DFT results

SrMo2O4(PO4)2 (space group P21/c) was studied in r²SCAN, where its magnetic moment equals 0.0 μB per atom.
Within HSE, Zn2SnS4 (space group I-4) is found to have a magnetic moment of 0.0 μB per atom.
Ra5Ga6O14 (space group Cmc21) was studied in HSE, where its magnetic moment equals 0.0 μB per atom.
Fe2Ni5 (space group C2/c) was studied in r²SCAN, where its magnetic moment equals 1.4 μB per atom.